Computed values

At the GGA-PBEsol level, Hf2Zn3 (Cmcm) (remark: without LO-TO splitting) shows a highest-frequency Γ mode without LO–TO splitting of 263 cm-1.

At the BEEF-vdW level, a neutral Sn-site vacancy (next to 4 S and 2 Se) in HfSn₃S₇Se (Cm) (24-atom cell, chemical potentials of the pure elements) (remark: doubtful: it includes the strain energy of another functional's geometry) shows an energy of formation of 2.8 eV.